{"formula": "2D Ge₂SSe (SnS prototype), top Ge+S, bottom Ge+Se", "case": "diagonally displaced polar state, full cell relaxation", "xc": "DFT-r2SCAN", "remark": "not checked against measurements; the gap closes away from the polar form, so it's sensitive to the k-mesh", "total energy minus that of the polar form [meV per 4-atom cell]": 151.17}
{"formula": "SnS-type single-layer SiGeSeTe (top sublayer Si + Se, bottom sublayer Ge + Te)", "case": "undisplaced configuration, polar-phase lattice constants", "xc": "DFT-PBEsol", "remark": "not checked against measurements; the gap closes away from the polar form, so it's sensitive to the k-mesh; the gap closes, so it's sensitive to the k-mesh", "total energy minus that of the polar form [meV per 4-atom cell]": 126.96}
{"formula": "SnS-type single-layer PbGeSSe (top sublayer Ge + Se, bottom sublayer Pb + S)", "case": "undisplaced configuration, polar-phase lattice constants", "xc": "r2SCAN+rVV10", "remark": "not checked against measurements", "total energy minus that of the polar form [meV per 4-atom cell]": 120.42}
{"formula": "monolayer of GeSe isostructural with SnS", "case": "at -2% biaxial strain, in a form that is relaxed from a start with the two planes slid opposite ways, and the metals close together between the chalcogens, on the polar form's lattice", "xc": "r2SCAN+rVV10", "remark": "not checked against measurements; the gap closes away from the polar form, so it's sensitive to the k-mesh", "total energy minus that of the polar form [meV per 4-atom cell]": -92.24}
{"formula": "SnS-type PbGeS₂ monolayer, GeS side up and PbS side down", "case": "undisplaced configuration, polar-phase lattice constants", "xc": "DFT (LDA)", "remark": "not checked against measurements", "total energy minus that of the polar form [meV per 4-atom cell]": 111.28}
{"formula": "an SnS-type monolayer of SnS", "case": "at +4% strain along the armchair axis with the other axis held, in a form that is relaxed from a start with the two planes slid opposite ways, and the metals close together between the chalcogens, on the polar form's lattice", "xc": "r2SCAN+rVV10", "remark": "not checked against measurements", "total energy minus that of the polar form [meV per 4-atom cell]": 295.13}
{"formula": "SnS-type single-layer SnGeSSe (top sublayer Ge + Se, bottom sublayer Sn + S)", "case": "in a form that is relaxed from a start with the two planes slid opposite ways, and the metals close together between the chalcogens, on the polar form's lattice", "xc": "DFT (LDA)", "remark": "not checked against measurements", "total energy minus that of the polar form [meV per 4-atom cell]": 288.01}
{"formula": "an SnS-type monolayer of PbS", "case": "in a form with no polar shift, on the polar form's lattice", "xc": "DFT (LDA)", "remark": "not checked against measurements; it has no polar well", "total energy minus that of the polar form [meV per 4-atom cell]": 0.00}
{"formula": "SnS-type SiGeSe₂ monolayer, SiSe side up and GeSe side down", "case": "undisplaced configuration, polar-phase lattice constants", "xc": "DFT-r2SCAN", "remark": "not checked against measurements; the gap closes away from the polar form, so it's sensitive to the k-mesh", "total energy minus that of the polar form [meV per 4-atom cell]": 1041.93}